Calculated properties

* Sc7Al [P-6m2]: r2SCAN formation energy -0.06 eV per atom
* GeSe [Cmcm]: r²SCAN+rVV10 formation energy -0.21 eV per atom; vs expt.: GeSe (Pnma): formation enthalpy = -50.3 kJ/mol (298.15 K, fluorine combustion calorimetry)
* CaScGe [Pnma]: r2SCAN formation energy -0.70 eV per atom
* HgSn8 [Pmm2]: r²SCAN+rVV10 formation energy 0.06 eV per atom
* Li2ZnI4 [Fd-3m]: r²SCAN+rVV10 formation energy -1.05 eV per atom
* ThNiSn [Pnma]: r2SCAN formation energy -0.59 eV per atom
* Ni2W(CN)8 [I4/mcm]: r2SCAN formation energy 0.34 eV per atom
* TiSn3O5 [R3]: r²SCAN+rVV10 formation energy -1.94 eV per atom
* Lu3Pd7Au2 [P4/mmm]: r²SCAN+rVV10 formation energy -0.95 eV per atom
* ZnGa2SiSb4 [I-4]: r²SCAN+rVV10 formation energy -0.10 eV per atom
* CsRbCd2Al2Te6 [C2/c]: r2SCAN formation energy -0.85 eV per atom
* Sc3ON2 [Immm]: r2SCAN formation energy -2.60 eV per atom
* Hf3TiSn4O12 [R-3]: r2SCAN formation energy -2.67 eV per atom
* Pt2VO6 [I4/m]: r²SCAN+U formation energy -1.26 eV per atom
* Cs4KNiO4 [P21/c]: r²SCAN+U formation energy -1.21 eV per atom
* CdBe4Se5 [I-4m2]: r²SCAN+rVV10 formation energy -0.86 eV per atom
* AlCr12Rh7O48 [R3]: r²SCAN+U formation energy -1.52 eV per atom
* monoclinic lanthanum orthotantalate [P21/c]: r2SCAN formation energy -3.53 eV per atom
* ScHf3N4 [P4/nmm]: LDA formation energy -2.19 eV per atom
* Cd4SiAs4 [P21], no spin: r²SCAN+rVV10 formation energy -0.12 eV per atom
* MgAl3SiP5 [P21]: r2SCAN formation energy -0.64 eV per atom
* Zn5(NH3)2(NO3)2(OH)8 [C2/m]: r²SCAN+rVV10 formation energy -0.98 eV per atom
* hexagonal ErGaO3: r2SCAN formation energy -3.05 eV per atom
* AgAsS2 [Cc]: r²SCAN+rVV10 formation energy -0.16 eV per atom